Calculated properties

When ScGa2AlO6 in R3 is calculated with WC (remark: doubtful: it includes the strain energy of another functional's geometry), the formation energy per atom is -2.6 eV/atom. When 2H-WSe2 in P63/mmc (-3% uniaxial strain along [0001]) is calculated with PBE+D3(BJ), the lattice constant a is 3.288 Å, the c is 12.41 Å, the D_calc is 9.773 g/cm^3, the mean nearest-neighbour distance is 2.533 Å, the min. W–1NN distance is 2.533 Å and the maximum first-shell bond length around tungsten is 2.533 Å. Experiment gives unstrained WSe2 (2H, P63/mmc) a = 3.286 Å. Experiment gives unstrained WSe2 (hexagonal, P63/mmc) a density of 9 g/cm³. We ran DFT-PBE on cubic Co15Ni8B6 in No. 225 and found that its formation energy per atom is -0.2 eV/atom. When Zr4MoN5 in R-3m (on the lattice of Ti4MoN5) is calculated with PW91, the mean density of states in a window of roughly ±0.2 eV centred on E_F is 0.307 states/eV per atom. When Heusler MnCo2Si in Fm-3m is calculated with DFT (LDA), the magnetization M is 1.2 μB per atom. Experiment gives it a saturation moment per atom of 1.25 μB (L2_1 Heusler). We ran DFT-PBEsol on Ca3MnReS7 in I4mm and found that its D_calc is 3.897 g/cm^3, its mean nearest-neighbour distance is 2.424 Å, its lattice constant a is 4.460 Å, its c is 25.10 Å and its average S-site bond length (first coordination sphere) is 2.394 Å. We ran MACE-MPA-0 (machine-learned potential) on cubic AgCuCoSn in No. 216 and found that its elastic stiffness constant C11 is 100.0 GPa, its elastic stiffness constant C12 is 116.3 GPa and its elastic stiffness constant C44 is 49.76 GPa. When tetragonal Sr2Mg9Gd2Au7 in No. 115 is calculated with PBE+U, the magnetization M is 0.8 μB per atom.